Computed values

interstitial H near the interface of orthorhombic Hf0.5Zr0.5O2(100) on amorphous Al2O3, 1.4 Å into the orthorhombic Hf0.5Zr0.5O2 from interface 1, bonded to 1 O + 1 Zr at charge +1, bonded to 2 Hf + 1 Zr at charge -2 by HSE06 hybrid DFT (remark: one site in one model; a metastable level; the H stays a proton, with its electrons on the stack's own atoms; this method missed its lab check; includes rebonding) → optical charge transition level from -1 to 0 with respect to the VBM of orthorhombic-phase Hf0.5Zr0.5O2, positive upward 0.67 eV, structural relaxation energy after vertical charging, q = -1 to q = 0 2.05 eV, total mass-weighted displacement, 0/-1 9.1 amu^½ Å